With RPBE//rev-vdW-DF2, we obtain for the elementary step NH3* + * → NH2* + H* on Ru(10-15) an activation barrier from the adsorbed reactant of 0.94 eV and an energy of the transition state relative to the gas-phase reactant of 0.09 eV.

With r2SCAN+rVV10//rev-vdW-DF2, we obtain for the surface reaction Mo(CH2CHCH2)3(CH2CHCH)_ads → Mo(CH2CHCH2)3_ads + CH2CHCH_ads over Mo(110) (remark: the same calculation in rev-vdW-DF2 missed its lab check; the barrier may be far too high, as the path may not begin at the reactant's lowest pose; only an estimate, as no saddle converged) an activation barrier from the adsorbed reactant of 1.68 eV.